* GaAl<sub>5</sub>P<sub>2</sub>As<sub>4</sub> in Cm, neutral As<sub>i</sub>, 36-atom cell, μ<sub>i</sub> = μ<sub>i</sub>(pure element): MACE-MPA-0 (machine-learned potential) formation energy 3.0 eV
* InAlSbBi in R3m, neutral In-on-Sb antisite, 28-atom cell, from the pure elements: GGA-PBE formation energy 1.5 eV
* ordered Sn<sub>0.5</sub>Ge<sub>0.25</sub>Si<sub>0.25</sub> in R3m, neutral Si<sub>Ge</sub>, 28-atom cell, μ<sub>i</sub> = μ<sub>i</sub>(pure element): GGA-PBEsol (remark: doubtful: it includes the strain energy of another functional's geometry) formation energy 0.3 eV
* NbWMo2S8 in Pmm2, neutral H interstitial, 24-atom cell, from the pure elements: r2SCAN+D3(BJ) formation energy -0.2 eV